Simulation summary

According to r2SCAN+D3(BJ), Cd_Ag (3-fold site) in Ag3RuCa2O6 (C2/m, #12) (1 in every 9 substituted) (remark: not the ground state; doubtful: it includes the strain energy of another functional's geometry) has a substitution energy of -0.90 eV.

According to HSE, VRbCl6 (010) (C2/m, #12) (6.9 Å thick film) has a theoretical smallest direct gap of 2.076 eV.

According to HSE, Nb substituting for Ti (site 1 of 3) in Ti3TaAl8 (Amm2) (1 in 9) (remark: doubtful: it includes the strain energy of another functional's geometry) has a substitution energy of 0.15 eV.

According to HSE, monazite-type strontium selenate (001) (3.5 Å thick film) has an electron affinity of 2.35 eV.

According to MS-PBEl, RuCaB (P4/nmm, #129) has a density of states within about 0.4 eV of the Fermi level of 0.561 states/eV per atom.

At the HSE03 level, Ni7Co4Fe (P-1, #2) shows a theoretical band gap of 0.00 eV.

At the GGA-PBEsol level, Ti2GeN (P63/mmc, #194) shows a density of states within about 0.4 eV of the Fermi level of 0.529 states/eV per atom.

According to HSE, AlIn2ScN4 (100) (I-4, #82) (9.6 Å thick film) has a theoretical band gap of 0.82 eV.